HSE06 on r²SCAN geometries run on amorphous In-Ga oxide (In:Ga = 2:1), O atom (bonded to 3 In and 1 Ga; 2.73 Å from the defect) at an O vacancy (charge 0; the missing O was bonded to 3 In; nearest metals In at 1.7 Å, In at 2.0 Å, In at 2.2 Å, In at 3.2 Å and In at 3.3 Å) (remark: such values missed their lab check; a learned potential made the glass) finished: oxygen-17 quadrupolar coupling C_Q = 2.44 MHz
HSE06 on r²SCAN geometries run on amorphous mixed oxide of indium, gallium and zinc in the atomic proportions 1:3:6, O atom (bonded to 1 Ga and 3 Zn; 2.96 Å from the defect) at interstitial H (charge -1; as H on metal; nearest metals Zn at 1.7 Å, Zn at 1.7 Å, Zn at 3.1 Å, Zn at 3.1 Å and Zn at 3.3 Å) (remark: such values missed their lab check; a learned potential made the glass; usually not the lowest form at this charge; the sign means little, as η is near 1) finished: oxygen-17 quadrupolar coupling C_Q = -2.21 MHz
HSE06 on r²SCAN geometries run on amorphous mixed oxide of indium, gallium and zinc in the atomic proportions 3:1:1, O atom (bonded to 1 In, 1 Ga and 2 Zn; to 1 In, 1 Ga and 1 Zn without the defect; 2.37 Å from the defect) at an O vacancy holding one H (charge +1; as H on metal; the missing O was bonded to 2 In, 1 Ga and 1 Zn; nearest metals Ga at 1.8 Å, Zn at 2.3 Å, In at 2.6 Å, In at 2.9 Å and In at 3.1 Å) (remark: such values missed their lab check; a learned potential made the glass) finished: oxygen-17 quadrupolar coupling C_Q = 3.43 MHz
HSE06 on r²SCAN geometries run on amorphous mixed oxide of indium, gallium and zinc in the atomic proportions 2:3:1, O atom (neighbours Ga at 1.90 Å (which has 3 O), In at 2.15 Å (6 O), In at 2.20 Å (5 O); 3.25 Å from the defect) at an O vacancy (charge 0; the missing O was bonded to 2 Ga and 1 Zn; nearest metals Ga at 1.6 Å, Ga at 1.7 Å, Zn at 2.7 Å, Ga at 3.4 Å and Zn at 3.5 Å) (remark: such values missed their lab check; a learned potential made the glass) finished: oxygen-17 quadrupolar coupling C_Q = 5.13 MHz, η (EFG) = 0.40
r²SCAN run on amorphous InGaZnO4, O atom (bonded to 3 In and 1 Zn; 3.30 Å from the defect) at an O vacancy holding one H (charge -1; as H on metal; the missing O was bonded to 2 In and 1 Zn; nearest metals In at 1.8 Å, In at 1.9 Å, Zn at 2.2 Å, Ga at 2.8 Å and Ga at 3.0 Å) (remark: such values missed their lab check; a learned potential made the glass; the structure isn't a minimum in HSE06; it may ionize in a larger cell; metals trap two of the electrons, and in HSE06 such forms are almost never as stable as charge +1) finished: oxygen-17 quadrupolar coupling C_Q = 2.10 MHz, η (EFG) = 0.85
LAK on r²SCAN geometries run on amorphous Ga-Zn-O with Ga:Zn = 1:1, O atom (bonded to 1 Ga and 3 Zn; 3.57 Å from the defect) at an O vacancy holding one H (charge -1; as H on metal; the missing O was bonded to 1 Ga and 3 Zn; nearest metals Zn at 1.7 Å, Zn at 1.9 Å, Ga at 2.2 Å, Zn at 2.6 Å and Ga at 3.2 Å) (remark: such values missed their lab check; a learned potential made the glass; metals trap two of the electrons) finished: oxygen-17 quadrupolar coupling C_Q = 4.02 MHz
r²SCAN run on amorphous In-Ga-O with In:Ga = 1:2, O atom (bonded to 1 In and 2 Ga; 3.09 Å from the defect) at an O vacancy holding one H (charge -1; as H on metal; the missing O was bonded to 2 In and 1 Ga; nearest metals In at 1.6 Å, Ga at 1.8 Å, In at 2.5 Å, Ga at 3.1 Å and Ga at 3.3 Å) (remark: such values missed their lab check; a learned potential made the glass; metals trap two of the electrons, and in HSE06 such forms are almost never as stable as charge +1) finished: oxygen-17 quadrupolar coupling C_Q = 4.42 MHz, η (EFG) = 0.76
r²SCAN run on amorphous Ga-Zn oxide (Ga:Zn = 1:5), O atom (bonded to 1 Ga and 2 Zn; 3.14 Å from the defect) at an O vacancy (charge +2; the missing O was bonded to 1 Ga and 3 Zn; nearest metals Zn at 2.0 Å, Zn at 2.4 Å, Zn at 2.6 Å, Ga at 2.6 Å and Zn at 3.0 Å) (remark: such values missed their lab check; a learned potential made the glass) finished: oxygen-17 quadrupolar coupling C_Q = -2.66 MHz, η (EFG) = 0.80
r²SCAN with semicore states run on amorphous In-Ga oxide (In:Ga = 1:5), O atom (bonded to 2 In and 1 Ga at 1.86 to 2.18 Å), defect-free, quenched sample 5 (remark: such values missed their lab check; a learned potential made the glass) finished: oxygen-17 quadrupolar coupling C_Q = 3.73 MHz
LAK on r²SCAN geometries run on amorphous Ga2O3, O atom (bonded to 3 Ga; 2.74 Å from the defect) at interstitial H (charge -1; as a hydroxyl; nearest metals Ga at 2.4 Å, Ga at 2.5 Å, Ga at 2.8 Å, Ga at 3.0 Å and Ga at 3.0 Å) (remark: such values missed their lab check; a learned potential made the glass; metals trap two of the electrons; includes a lasting rearrangement of the glass) finished: oxygen-17 quadrupolar coupling C_Q = 6.62 MHz
HSE06 on r²SCAN geometries run on amorphous In-Zn-O with In:Zn = 1:5, O atom (bonded to 1 In and 3 Zn; 2.89 Å from the defect) at an O vacancy (charge +2; the missing O was bonded to 4 Zn; nearest metals Zn at 1.9 Å, Zn at 2.2 Å, Zn at 2.5 Å, Zn at 2.5 Å and Zn at 3.3 Å) (remark: such values missed their lab check; a learned potential made the glass; the sign means little, as η is near 1) finished: oxygen-17 quadrupolar coupling C_Q = 2.81 MHz
HSE06 on r²SCAN geometries run on amorphous Ga-Zn-O with Ga:Zn = 5:1, O atom (bonded to 3 Ga; 3.07 Å from the defect) at an O vacancy (charge 0; the missing O was bonded to 2 Ga and 1 Zn; nearest metals Ga at 1.6 Å, Ga at 1.7 Å, Zn at 2.6 Å, Ga at 3.0 Å and Ga at 3.3 Å) (remark: such values missed their lab check; a learned potential made the glass) finished: oxygen-17 quadrupolar coupling C_Q = 4.83 MHz